MACE-MPA-0+D3(BJ) (machine-learned potential) run on SiGeCO2 [C2221] finished: compression modulus = 64 GPa
GGA-PBE run on D022 TaGa3, (100) facet, 5.8 Å film finished: surface energy per unit area = 1.49 J m⁻²
DFT-LDA run on Rh2O3(II)-type In2O3, point defect N_O (site 1 of 2), 1 in 24 finished: total spin magnetic moment of the cell = 1 μ_B, largest atomic spin magnetic moment = 0.546 μ_B
GGA-PBEsol run on orthorhombic Sr2CuO3 [Immm], (100) facet, 5.3 Å film (remark: doubtful: it includes the strain energy of another functional's geometry) finished: surface energy per unit area = 1.85 J m⁻²
r²SCAN run on orthorhombic ordered Hf0.5Ti0.5N [Pmmn], point defect Zr_Ti, 1 in 8 finished: electronic density of states near the Fermi level (within about 0.4 eV) = 0.319 states/eV per atom
GGA-PBEsol run on orthorhombic CuNiSn8 [C222] finished: mean atomic volume = 22.7 Å^3/atom
GGA-PBE run on zincblende CdTe finished: ΔE_f = -0.46 eV per atom [experiment: formation enthalpy = -100.8 kJ/mol, or -0.5224 eV/atom (zincblende, 300 K)]
GGA-PBEsol run on sphalerite ZnSe, (110) facet, 12.0 Å film finished: ionization energy = 5.65 eV [experiment: ionisation energy = 6.82 eV ((110) face, photothreshold)]